Simulation summary

crystal; case; functional; remark; result
polar orthorhombic (Pca21) ZrO2 with Al on 12.5% of the cation sites, Si on 6.25% of the cation sites and compensating vacancies on 3.12% of the O sites; stress-free, one quasi-random Zr26Al4Si2O62 cell, single domain, axis 1 the long one and 3 along the polarization as counted from fluorite; DFT (PBEsol); "not checked against measurements; the polar phase is strongly distorted"; "elastic constant C11 211 GPa; elastic constant C22 310 GPa; elastic constant C33 320 GPa; elastic constant C23 120 GPa; elastic constant C13 89 GPa; elastic constant C12 103 GPa"
AlN (wurtzite), La content 16.7% of cation sites; single-domain (0001) epitaxial film, +3% biaxial strain, alloy modeled by one Al40La8N48 SQS; DFT (r2SCAN); not checked against measurements; "elastic constant C11 248 GPa; elastic constant C12 95 GPa; elastic constant C13 96 GPa; elastic constant C33 263 GPa; elastic constant C44 88 GPa"
Al0.83Sc0.17N (wurtzite), La content 8.33% of cation sites; σ = 0, monodomain, single SQS configuration, Al36Sc8La4N48; DFT (r2SCAN); not checked against measurements; "elastic constant C11 285 GPa; elastic constant C12 140 GPa; elastic constant C13 114 GPa; elastic constant C33 257 GPa; elastic constant C44 85 GPa"
Zn and Hf co-doped wurtzite Al0.67Sc0.33N (2.08% and 2.08% of cation sites, respectively); σ = 0, monodomain, single SQS configuration, Al30Sc16HfZnN48; DFT (r2SCAN); not checked against measurements; "elastic constant C11 305 GPa; elastic constant C12 148 GPa; elastic constant C13 131 GPa; elastic constant C33 206 GPa; elastic constant C44 100 GPa"
B and Lu co-doped wurtzite AlN (8.33% and 8.33% of cation sites, respectively); σ = 0, monodomain, single SQS configuration, Al40B4Lu4N48; r²SCAN+rVV10; not checked against measurements; "elastic constant C11 359 GPa; elastic constant C12 137 GPa; elastic constant C13 122 GPa; elastic constant C33 341 GPa; elastic constant C44 108 GPa"
Pca2₁ HfO2 with 12.5% Ce on the cation sites; at zero stress, single quasirandom Hf28Ce4O64 supercell without domain walls, tensor axes: 1 long axis, 3 along P (P = 0 in fluorite); DFT (PBEsol); not checked against measurements; "elastic constant C11 360 GPa; elastic constant C22 382 GPa; elastic constant C33 375 GPa; elastic constant C23 137 GPa; elastic constant C13 122 GPa; elastic constant C12 148 GPa"
Si-doped wurtzite Al0.75Sc0.25N with Si on 6.25% of cation sites and charge-compensating vacancies on 2.08% of cation sites; σ = 0, monodomain, single SQS configuration, Al32Sc12Si3N48; DFT (r2SCAN); not checked against measurements; "elastic constant C11 323 GPa; elastic constant C12 141 GPa; elastic constant C13 116 GPa; elastic constant C33 244 GPa; elastic constant C44 101 GPa"
Hf0.5Zr0.5O2 (polar orthorhombic Pca2₁) doped with Zn on 3.12% of the cation sublattice and charge-balanced by vacancies on 1.56% of O sites; (001) film, -2% biaxial strain, Zr16Hf15ZnO63 SQS cell, single domain, axis 1 = long axis, axis 3 ∥ P (fluorite reference); r²SCAN+rVV10; not checked against measurements; "elastic constant C11 437 GPa; elastic constant C22 391 GPa; elastic constant C33 415 GPa; elastic constant C23 150 GPa; elastic constant C13 139 GPa; elastic constant C12 193 GPa"
o-ZrO2 (Pca21) with 6.25 cation % Y filled layer by layer into adjacent cation planes stacked along [001] and compensating vacancies at 1.56% of the O positions; stress-free Zr30Y2O63 cell, monodomain, 1 = long axis, 3 = polarization direction with fluorite as the nonpolar reference; hybrid DFT (HSE06); not checked against measurements; "elastic constant C11 323 GPa; elastic constant C22 408 GPa; elastic constant C33 408 GPa; elastic constant C23 137 GPa; elastic constant C13 97 GPa; elastic constant C12 129 GPa"
wurtzite GaN with Zn on 4.17% of the cation sites and Ti on 4.17% of the cation sites; stress-free, one quasi-random Ga44Zn2Ti2N48 cell, single domain; DFT (r2SCAN); not checked against measurements; "elastic constant C11 348 GPa; elastic constant C12 133 GPa; elastic constant C13 99 GPa; elastic constant C33 379 GPa; elastic constant C44 93 GPa"
Hf0.5Zr0.5O2 (polar orthorhombic Pca2₁) doped with Al on 12.5% of the cation sublattice and charge-balanced by vacancies on 3.12% of O sites; at zero stress, single quasirandom Hf14Zr14Al4O62 supercell without domain walls, tensor axes: 1 long axis, 3 along P (P = 0 in fluorite); r²SCAN+rVV10; "not checked against measurements; the polar phase is strongly distorted; a more distorted form of the stress-free polar phase is lower; linear only in small strains"; "elastic constant C11 305 GPa; elastic constant C22 376 GPa; elastic constant C33 356 GPa; elastic constant C23 121 GPa; elastic constant C13 93 GPa; elastic constant C12 122 GPa"
non-centrosymmetric orthorhombic ZrO2 (Pca2_1) with a cation-site Y fraction of 12.5%, a compensating O-site vacancy fraction of 3.12% and the dopants filling neighbouring cation sheets one at a time perpendicular to the a direction; stress-free Zr28Y4O62 cell, monodomain, 1 = long axis, 3 = polarization direction with fluorite as the nonpolar reference; DFT-LDA; "not checked against measurements; the polar phase is strongly distorted"; "elastic constant C11 359 GPa; elastic constant C22 412 GPa; elastic constant C33 392 GPa; elastic constant C23 136 GPa; elastic constant C13 117 GPa; elastic constant C12 138 GPa"
AlN (wurtzite), Yb content 25% of cation sites; σ = 0, monodomain, single SQS configuration, Al36Yb12N48; DFT (PBEsol); not checked against measurements; "elastic constant C11 285 GPa; elastic constant C12 136 GPa; elastic constant C13 122 GPa; elastic constant C33 239 GPa; elastic constant C44 87 GPa"
Ca and Zr co-doped wurtzite AlN (8.33% and 8.33% of cation sites, respectively); single-domain (0001) epitaxial film, +1% biaxial strain, alloy modeled by one Al40Ca4Zr4N48 SQS; DFT-LDA; not checked against measurements; "elastic constant C11 310 GPa; elastic constant C12 134 GPa; elastic constant C13 121 GPa; elastic constant C33 249 GPa; elastic constant C44 100 GPa"
Hf0.5Zr0.5O2 (polar orthorhombic Pca2₁) doped with Ga on 12.5% of the cation sublattice and charge-balanced by vacancies on 3.12% of O sites; at zero stress, single quasirandom Hf14Zr14Ga4O62 supercell without domain walls, tensor axes: 1 long axis, 3 along P (P = 0 in fluorite); hybrid DFT (HSE06); "not checked against measurements; the polar phase is strongly distorted"; "elastic constant C11 288 GPa; elastic constant C22 369 GPa; elastic constant C33 370 GPa; elastic constant C23 124 GPa; elastic constant C13 81 GPa; elastic constant C12 112 GPa"
wurtzite AlN with Y on 8.33% of the cation sites; stress-free, one quasi-random Al44Y4N48 cell, single domain; DFT (r2SCAN); not checked against measurements; "elastic constant C11 357 GPa; elastic constant C12 139 GPa; elastic constant C13 113 GPa; elastic constant C33 328 GPa; elastic constant C44 110 GPa"
wurtzite Zn0.67Mg0.33O with Sr on 8.33% of the cation sites; stress-free, one quasi-random Zn28Mg16Sr4O48 cell, single domain; r²SCAN+rVV10; not checked against measurements; "elastic constant C11 181 GPa; elastic constant C12 113 GPa; elastic constant C13 99 GPa; elastic constant C33 166 GPa; elastic constant C44 38 GPa"
Sr and Ge co-doped wurtzite GaN (12.5% and 12.5% of cation sites, respectively); σ = 0, monodomain, single SQS configuration, Ga36Sr6Ge6N48; hybrid DFT (HSE06); not checked against measurements; "elastic constant C11 276 GPa; elastic constant C12 119 GPa; elastic constant C13 94 GPa; elastic constant C33 299 GPa; elastic constant C44 76 GPa"
polar orthorhombic (Pca21) ZrO2 with Zn on 3.12% of the cation sites and compensating vacancies on 1.56% of the O sites; (111) film at 0% biaxial strain, one quasi-random Zr31ZnO63 cell, single domain, axis 1 the long one and 3 along the polarization as counted from fluorite; r²SCAN+rVV10; not checked against measurements; "elastic constant C11 347 GPa; elastic constant C22 369 GPa; elastic constant C33 369 GPa; elastic constant C23 123 GPa; elastic constant C13 105 GPa; elastic constant C12 133 GPa"
ZrO2 (polar orthorhombic Pca2₁) doped with Yb on 6.25% of the cation sublattice and charge-balanced by vacancies on 1.56% of O sites; at zero stress, single quasirandom Zr30Yb2O63 supercell without domain walls, tensor axes: 1 long axis, 3 along P (P = 0 in fluorite); DFT (PBEsol); not checked against measurements; "elastic constant C11 350 GPa; elastic constant C22 365 GPa; elastic constant C33 361 GPa; elastic constant C23 125 GPa; elastic constant C13 114 GPa; elastic constant C12 145 GPa"
HfO2 (polar orthorhombic Pca2₁) doped with Ca on 3.12% of the cation sublattice and charge-balanced by vacancies on 1.56% of O sites; (111) film, +3% biaxial strain, Hf31CaO63 SQS cell, single domain, axis 1 = long axis, axis 3 ∥ P (fluorite reference); DFT (PBEsol); not checked against measurements; "elastic constant C11 219 GPa; elastic constant C22 352 GPa; elastic constant C33 357 GPa; elastic constant C23 104 GPa; elastic constant C13 55 GPa; elastic constant C12 82 GPa"
wurtzite AlN with Ca on 16.7% of the cation sites and Si on 16.7% of the cation sites; (0001) film at -2% biaxial strain, one quasi-random Al32Ca8Si8N48 cell, single domain; DFT (r2SCAN); not checked against measurements; "elastic constant C11 337 GPa; elastic constant C12 146 GPa; elastic constant C13 99 GPa; elastic constant C33 314 GPa; elastic constant C44 85 GPa"
wurtzite Al0.83Sc0.17N with compensating vacancies on 4.17% of the cation sites and compensating vacancies on 4.17% of the N sites; stress-free, one quasi-random Al38Sc8N46 cell, single domain; DFT (PBEsol); -; "elastic constant C11 282 GPa; elastic constant C12 129 GPa; elastic constant C13 107 GPa; elastic constant C33 189 GPa; elastic constant C44 90 GPa"
Hf0.5Zr0.5O2 (polar orthorhombic Pca2₁) doped with Sr on 3.12% of the cation sublattice and charge-balanced by vacancies on 1.56% of O sites; (001) film, -2% biaxial strain, Zr16Hf15SrO63 SQS cell, single domain, axis 1 = long axis, axis 3 ∥ P (fluorite reference); DFT-LDA; not checked against measurements; "elastic constant C11 445 GPa; elastic constant C22 380 GPa; elastic constant C33 403 GPa; elastic constant C23 144 GPa; elastic constant C13 153 GPa; elastic constant C12 203 GPa"